First-principles data

## MnBi2SnO6 [Cm]
DFT-HSE06 results
magnetic moment: 0.5 μB/atom

## LiMnPO4 [Fdd2]
DFT-PBE results
remark: not the ground state
calculated band gap: 1.9 eV

## La2ScHf [Pmm2]
DFT (LDA) results
volume: 26 Å³/atom

## Ga2PSb [P3m1], -2% biaxial strain in the (0001) plane
DFT-PBE results
density of states within about 0.2 eV of the Fermi level: 0.066 states/eV per atom
energy relative to the unstrained cell: 8.977 meV/atom
mean in-plane stress, positive in tension: -2.841 GPa

## PbWO5 [Amm2]
DFT-PBEsol results
remark: doubtful
electron effective mass: 0.26 m_e

## In3AlP2As2 [Pm]
DFT-PBEsol results
hole mass (harmonic mean over directions): 0.089 m_e

## ordered HgS0.5Se0.5 [R-3m]
DFT-PBE results
remark: doubtful
formation energy: 0.0 eV/atom

## Ag3Au5 [I4/mmm]
EAM (force field) results
lowest optical phonon at the zone centre (negative if imaginary): 49.50 cm⁻¹